Calculated properties

compound; symmetry; case; theory; remark; result
tetragonal SnCdO2; #99; pressure: 1 GPa; DFT-PBEsol; doubtful: the average over energy may be far from the value at the Fermi level itself, and can even change the other way; electronic density of states near the Fermi level (within about 0.4 eV) 0.306 states/eV per atom
orthorhombic Nb2Ti6Si7Ge; #47; [100], [010] shear strain component = +0.75%; DFT-PBEsol; -; "electronic density of states near the Fermi level (within about 0.4 eV) 0.601 states/eV per atom; E(ε) − E(0) 0.186 meV per atom; shear stress τ 0.562 GPa"
monoclinic FeV2NbO8; #12; -; DFT-PBE; "not the ground state; doubtful"; "electronic density of states near the Fermi level (within about 0.4 eV) 0.607 states/eV per atom; degree of spin polarisation around E_F 8.45 %"
HfGeN2; P4/mmm; -; RPBE; -; electronic density of states near the Fermi level (within about 0.4 eV) 0.280 states/eV per atom